[r2SCAN+rVV10 on rescaled r2SCAN geometries] TaSi2 (P6222, #180), migration of the S interstitial, in its equilibrium configuration S kicks out a host Si atom and occupies its site (remark: not checked against measurements; reaching this path from the most stable site may cost more): diffusion barrier along [001] without ZPE correction = 0.74 eV, ZPE-corrected migration barrier in the [001] direction (ZPE from r2SCAN) = 0.72 eV